Simulation summary

r2SCAN+rVV10 run on Na2MgHf2Te6 (C2/m) finished: average volume per atom = 30 A^3/atom